amorphous SiO2 with 4.1 OH per nm², reaction [C4H12NSi]* + Mo(CO)6 → [C4H12NSi]Mo(CO)5* + CO at a full inhibitor layer of bis(dimethylamino)dimethylsilane (bound by SiMe2(NMe2)2 + H* → SiC4H12N* + C2H7N; 2.1 per nm²), 1.45 nm² cell, gas at 10 Pa; transition-state theory on HSE06-D3(BJ)//r²SCAN+rVV10 (remark: not checked against measurements; one patch of a glass that a learned potential made; the slab has a lower form; with estimated vibrations); log10(r_net / s⁻¹) per site at 150 °C, competing reactions neglected: -14.3; log10(r_net / s⁻¹) per site at 250 °C, competing reactions neglected: -11.6; log10(r_net / s⁻¹) per site at 350 °C, competing reactions neglected: -9.7